With WC, we obtain for CrFeB2 (Pmc21, orthorhombic) a magnetic moment per atom of 0.5 μB per atom.
With SCAN, we obtain for CsCl-type AlCo a Fermi-surface average of vF of 3.069 10⁵ m/s.
With PET-OMat-S (machine-learned potential), we obtain for SnSi5C6 (P3m1, trigonal) (remark: without LO-TO splitting) a highest Γ-point phonon frequency of 923 cm-1.
With DFT (PBE), we obtain for α-Ta5Si3 (I4/mcm) (-2% biaxial strain in the (110) plane) a lattice parameter a of 6.536 Å, a cell length c of 11.70 Å, a density of 13.16 g/cm³, a mean NN distance of 2.547 Å, a min. Ta–1NN distance of 2.538 Å and a first-shell Ta bond distance (max.) of 3.173 Å. As measured, unstrained Ta5Si3 (I4/mcm) has a density of 13.06 g/cm³ (given as specific gravity). As measured, unstrained Ta5Si3 (β, W5Si3 type, I4/mcm) has a = 9.88, c = 5.06 Å.